{"formula": "tetragonal cobalt niobate (CoNb2O6)", "sg": "P4_2/mnm, #136", "xc": "r2SCAN+U", "electron mass (in the ab plane) [m_e]": 4.8, "electron mass (along c) [m_e]": 1.1}
{"formula": "tetragonal Ge3Ir4La2Sc", "sg": "P-4m2, #115", "xc": "r²SCAN", "interband ε2 (3 eV)": 16, "interband ε2 (5 eV)": 11}
{"formula": "triclinic C15H16N2O2", "sg": "P-1, #2", "xc": "HSE", "theoretical least direct gap [eV]": 3.97, "theoretical band gap with spin-orbit coupling [eV]": 3.97}
{"formula": "triclinic C12H10N6", "sg": "P-1, #2", "xc": "r2SCAN+SOC", "valence spin splitting [meV]": 0.00, "valence spin splitting coefficient α [eV Å]": 0.00, "conduction spin splitting [meV]": 0.00, "conduction spin splitting coefficient α [eV Å]": 0.00}
{"formula": "trigonal O2SSmY", "sg": "P3m1, #156", "xc": "r²SCAN", "electron mass (in the ab plane) [m_e]": 0.62, "electron mass (along c) [m_e]": 0.85}
{"formula": "triclinic MnRbS4Th", "sg": "P-1, #2", "xc": "r2SCAN+rVV10 shifted to the HSE06 gap", "refractive index at 589 nm (at 16° from c)": 2.41, "refractive index at 589 nm (at 7° from b)": 2.90, "refractive index at 589 nm (at 9° from a)": 3.62}
{"formula": "cubic AlTa6W", "sg": "Pm-3, #200", "xc": "r²SCAN", "permittivity at 633 nm (ε1)": -6.7, "permittivity at 633 nm (ε2)": 26}
{"formula": "hexagonal LaRu2Zn3", "sg": "P6/mmm, #191", "case": "Ru-99 Mossbauer data", "xc": "r²SCAN", "isomer shift against Ru metal (Ru) [mm/s]": -0.43, "quadrupole coupling (Ru) [mm/s]": -0.42, "field gradient Vzz (Ru) [×10²¹ V/m²]": -5.37, "field gradient's asymmetry (Ru)": 0.00}
{"formula": "monoclinic CaLa5Te6", "sg": "C2/m, #12", "xc": "r2SCAN+rVV10", "shear modulus [GPa]": 26.0, "Young's modulus [GPa]": 67.7, "Poisson ratio": 0.30, "density [g/cm³]": 6.21, "hydrostatic bulk modulus [GPa]": 56.9, "universal anisotropy index": 4.2}
{"formula": "Nb4In2CN", "sg": "P-3m1", "xc": "r²SCAN", "reflectance (450 nm) [%]": 50, "reflectance (550 nm) [%]": 47, "reflectance (633 nm) [%]": 48, "reflectance (650 nm) [%]": 48}
{"formula": "Ba2Ag7Ga2", "sg": "C2/m", "xc": "r²SCAN", "energy of formation [eV/atom]": -0.17}
{"formula": "Gd2Cu(SO4)2(TeO3)2", "sg": "P-1", "case": "155Gd Mössbauer spectrum", "xc": "r²SCAN", "isomer shift against a source in SmPd3 (Gd) [mm/s]": 0.59, "quadrupole coupling (Gd) [mm/s]": 2.82, "field gradient Vzz (Gd) [×10²¹ V/m²]": 6.41, "field gradient's asymmetry (Gd)": 0.82}